amorphous Si₃₆O₇₅H₆ cell representing SiO₂ with one OH per six silicon atoms, reaction Si-OH + H2O → Si-OH + H2O of one molecule with one Si-OH bond, at one 1.62 Å bond picked as typical, with the attacked Si bonded to 4 O, and the leaving O to 1 H and 1 Si at an angle of 118° to the bond, in the product; r2SCAN+rVV10 (remark: the glass is a bond-switching model); Si–O distance (attacked atom to the molecule's O) 1.62 angstrom
hydrogenated amorphous silicon carbide (SiC:H) with 42% H (modelled as Si40C44H60), reaction Si-H + H2O → Si-OH + H2 of one molecule with one Si-H bond, at one 1.48 Å bond picked as typical, with the attacked Si bonded to H at 1.48, C at 1.87, C at 1.89 and C at 1.90 Å, and the leaving H to 1 Si, in the product; r2SCAN+rVV10 (remark: the glass is a bond-switching model); Si–O distance (attacked atom to the molecule's O) 1.66 angstrom
amorphous SiCN:H dielectric whose H atomic fraction is 21% (represented by Si₄₆N₃₂C₂₆H₂₈), reaction Si-H + H2O → Si-OH + H2 of one molecule with one Si-H bond, at one 1.49 Å bond picked for a low transition state, with the attacked Si bonded to 1 H, 1 N and 2 C, and the leaving H to 1 Si, in the product; r2SCAN+rVV10 (remark: the glass is a bond-switching model); Si–O distance (attacked atom to the molecule's O) 1.69 angstrom
porous organosilicate glass (SiCOH) with two methyl groups to three Si (modelled as Si27C18O45H54), reaction Si-CH3 + H2O → Si-OH + CH4 of one molecule with one Si-CH3 bond, at one 1.84 Å bond picked as typical, with the attacked Si bonded to 3 O and 1 C, and the leaving C to 3 H and 1 Si at angles of 111°, 111° and 111° to the bond, in the product; r2SCAN+rVV10 (remark: the glass is a bond-switching model); Si–O distance (attacked atom to the molecule's O) 1.62 angstrom
amorphous hydrogenated silicon with 10 at.% hydrogen content (simulated as H₁₂Si₁₀₈), reaction Si-H + H2O → Si-OH + H2 of one molecule with one Si-H bond, at one 1.49 Å bond picked as typical, with the attacked Si bonded to H at 1.49, H at 1.49, Si at 2.30 and Si at 2.30 Å, and the leaving H to 1 Si, in the product; r2SCAN+rVV10 (remark: a learned potential made the glass); Si–O distance (attacked atom to the molecule's O) 1.66 angstrom
amorphous SiCN:H dielectric whose H atomic fraction is 39% (represented by Si₃₆N₂₂C₂₈H₅₄), reaction Si-CH3 + CH3OH → Si-OCH3 + CH4 of one molecule with one Si-CH3 bond, at one 1.86 Å bond picked for a low transition state, with the attacked Si bonded to 2 N and 2 C, and the leaving C to 3 H and 1 Si at angles of 110°, 111° and 112° to the bond, in the product; r2SCAN+rVV10 (remark: the glass is a bond-switching model); Si–O distance (attacked atom to the molecule's O) 1.64 angstrom
methylated silica glass (SiCOH) with equal numbers of methyl groups and Si atoms (simulation cell Si₂₂C₂₂O₃₃H₆₆), reaction Si-CH3 + H2O → Si-OH + CH4 of one molecule with one Si-CH3 bond, at one 1.84 Å bond picked as typical, with the attacked Si bonded to 3 O and 1 C, and the leaving C to 3 H and 1 Si at angles of 109°, 111° and 113° to the bond, in the product; r2SCAN+rVV10 (remark: the glass is a bond-switching model); Si–O distance (attacked atom to the molecule's O) 1.63 angstrom
hydrogenated amorphous silicon nitride (SiN:H) with 20% H (modelled as Si44N62H26), reaction Si-H + H2O → Si-OH + H2 of one molecule with one Si-H bond, at one 1.48 Å bond picked as typical, with the attacked Si bonded to H at 1.48, N at 1.73, N at 1.74 and N at 1.81 Å, and the leaving H to 1 Si, in the product; r2SCAN+rVV10 (remark: the glass is a bond-switching model); Si–O distance (attacked atom to the molecule's O) 1.66 angstrom